First-principles data

Tl₂Te₃ (space group C2/c, monoclinic) by r²SCAN+rVV10 => calculated band gap 0.7 eV; vs observed: band gap = 0.7 eV